First-principles data

r2SCAN+D3(BJ) predicts that K4H3F (space group I4/mmm) (at 6 GPa) has a lowest ω_opt(Γ) (< 0 if imaginary) of 66.51 1/cm, an orientationally averaged electronic relative permittivity εr,∞ of 2.556, a static refractive index n(0) averaged over directions of 1.599 and a birefringence Δn (ne − no) of -0.006.